Simulation summary

Calculations on Au8In in C2/m with HSE yield a theoretical band gap of 0.00 eV.
Calculations on CoPtZn2 in Fm-3m with HSE yield a theoretical band gap of 0.00 eV.
With GLLB-SC, we obtain for Ga2GeS in I-42d a theoretical band gap of 1.44 eV.
With HSE, we obtain for a film with its surfaces parallel to the (010) planes of CaAgGe2 (about 8 Å thick (on the ordered crystal's own axes), with Au for the outermost Ag) a theoretical band gap of 0.00 eV.
Calculations on LuScNi2Ga4 in Amm2 with HISS yield a theoretical band gap of 0.00 eV.
Calculations on a Be4CdTe5(100) slab in I-4m2 (4.1 Å film) with HSE yield a theoretical band gap of 2.66 eV.
With HSE, we obtain for Nb3Mo3PbGe in R3 a theoretical band gap of 0.00 eV.
In experiments on bulk SiO2 (phase not stated), the band gap is 9.0 eV (300 K). With GGA-PBEsol, we obtain for a SiO2(001) slab in P2_1/c (12.3 Å film) a theoretical band gap of 5.60 eV.